First-principles data

Compound; Case; Functional; Remark; E_des of the gaseous product [eV]
β-Si3N4(0001) with 6.0 Si-H and 6.0 NH per nm²; etch step (*N)2(*NH)SiH + HF(g) + H2O(g) → (*N)(*NH)SiHF + *NH + H2O(g) (HF breaking the Si-N back bond (to *N), with H2O as the proton's relay), supercell cross-section 1.50 nm²; HSE06-D3(BJ)//r2SCAN+rVV10; "not checked against measurements; a better way to the gas may need less"; 0.28